crystal	space group	system	method	remark	result
Hg5S3Se2	C2	(100) surface, 4.7 Å film	HSE06	-	ionization potential 6.40 eV
orthorhombic Zr2Co2Al (010) surface	Immm, no. 71	15.6-Å-thick slab	HISS	-	density of states within about 0.2 eV of the Fermi level 0.447 states/eV per atom
MgPSe3	-	free-standing 2D crystal	PBEsol	-	electron affinity 3.92 eV
orthorhombic Hf6Fe5Ni	Immm, no. 71	neutral Hf on the Fe site (site 2 of 3), supercell of 24 atoms	r²SCAN	-	density of states within about 0.4 eV of the Fermi level 0.787 states/eV per atom
hexagonal La3Pd2CuIn3 (10-10) surface	P-62m, no. 189	13.2-Å-thick slab	r²SCAN	-	mean distance to the nearest neighbour 2.905 Å; distance between the film's outermost nuclei 11.82 Å; shortest distance between two atoms 2.768 Å
tetragonal Pt2CuAl	P4/mmm, no. 123	Au replacing Cu, 1 out of 8	r²SCAN+rVV10	-	substitution energy 0.86 eV
monoclinic Y4CoAg (100) surface	C2/c, no. 15	12.2-Å-thick slab	BEEF-vdW	-	work function 2.95 eV
monoclinic ordered Rb0.2Na0.8I	C2/m, no. 12	neutral Na interstitial, 30 atoms per supercell, pure elements as reference	HSE06	doubtful: it includes the strain energy of another functional's geometry	defect formation energy 2.02 eV